Simulation summary

Compound & Symmetry & System & Theory & Result & measured \\
\hline
Se4 Sn3 Sr1 & Pm & (110) facet & r2SCAN+rVV10 & surface energy per unit area 0.5 J/m2 & - \\
Ir2 Ni1 Sr2 & Immm & - & r2SCAN, for the best-conducting or the mean polarisation & energy of the first plasmon for the polarisation of highest conductivity or averaged over polarisations 9.20 eV & - \\
molybdenum(III) bromide (MoBr3) & P63/mcm & - & r2SCAN+U+rVV10 & E_form -0.9 eV/atom & MoBr3 (phase not stated): formation enthalpy -284 kJ/mol (298 K) \\
O3 Ra1 Sr2 & P-3m1 & (10-13) facet & DFT (r2SCAN) & surface energy per unit area 0.6 J/m2 & - \\
Li3 Nb12 O31 & Pm & - & DFT (r2SCAN) & largest atom-resolved magnetic moment 0.18 μB; Js 0.00 T; lowest energy among non-FM spin configurations, referenced to FM -77 meV per magnetic atom & - \\
Nd5Pb2Sn2 & Cmce & - & DFT (r2SCAN) & atomic volume 32 Å³/atom & - \\
Mg1 Te3 Zn2 & Cc & - & hybrid DFT (HSE06) & computed direct band gap 2.52 eV; computed band gap with SOC 2.22 eV & - \\
BaCuScTe3 & Cmcm & - & Boltzmann equation in the hybrid HSE06 & κC/(κP + κC) at room temperature (phonon BTE, HSE06) 8.42 %; lattice thermal conductivity anisotropy ratio κ_max/κ_min at room temperature (BTE, HSE06) 2.56; lattice thermal conductivity along the least conductive direction at room temperature (BTE, HSE06) 0.96 W/m·K; mean relative phonon linewidth at room temperature (BTE, HSE06) 3.16 %; average lattice thermal conductivity at room temperature from the Boltzmann transport equation (HSE06) 1.57 W/m·K; directionally averaged HSE06 κL at room temperature with 20 nm grains 0.932 W/m·K & - \\